Q: What does hybrid DFT (HSE06) give for Sr2PbSiCl2 [C2/c] (remark: doubtful: the cell and its end members may not have kept one structure)?
A: The energy relative to the composition-weighted average of Sr₃SiCl₂ and Pb₃SiCl₂ in their Immm forms is -169.7 meV atom⁻¹.

Q: What does r2SCAN+SOC give for SrPb2SiCl2 [C2/m] (remark: doubtful: it includes the strain energy of another functional's geometry)?
A: The energy relative to the composition-weighted average of Sr₃SiCl₂ and Pb₃SiCl₂ in their Immm forms is -186.3 meV atom⁻¹.